- LiGaHf2O6 (P4/mmm, No. 123): GGA-PBE formation energy from the elements -2.25 eV/atom
- Sn3S5Se (P3m1, No. 156), -2.25% (0001) biaxial strain, out-of-plane dimension fixed: PET-OMAD-S+D3(BJ) (machine-learned potential) energy difference ΔE with respect to the unstrained lattice 11.79 meV per atom, ⟨σ∥⟩ (tension positive) -4.131 GPa